Computed values

Task: estimate the PBEsol ΔSCF on HSE06 geometries result for an O atom (bonded to 1 Si at 1.64 Å and 2 Hf at 2.26 to 2.33 Å; 2.6 Å from the defect's centre; 1.0 Å into the amorphous HfO2 from the interface) at interstitial H (charge -1; 1.5 Å into the amorphous SiO2 from the interface) in a stack of amorphous SiO<sub>2</sub> capped with amorphous HfO<sub>2</sub> (remark: atoms' shifts narrowly missed their lab check; one small model of the interface).
Answer: change in the same atom's O 1s binding energy on introducing the defect -0.02 eV, ΔE<sub>B</sub>^initial(O 1s) vs. the same atom without the defect 0.18 eV and final-state contribution to the O 1s core-level shift relative to the same atom without the defect -0.20 eV

Task: estimate the r2SCAN meta-GGA result for a P<sub>In</sub>-P<sub>In</sub> pair in ZB indium(III) phosphide (charge 0, C1 symmetry, atom: the defect's P with the longer distance to its nearest P, with 3 P as neighbours) (remark: further local modes may be missing).
Answer: single-atom spring constant k<sub>max</sub> along the stiffest direction with all other atoms clamped 9.91 eV/Å², on-site force constant along the intermediate principal axis (all other atoms fixed) 9.29 eV/Å² and on-site force constant along the softest direction (all other atoms fixed) 6.81 eV/Å²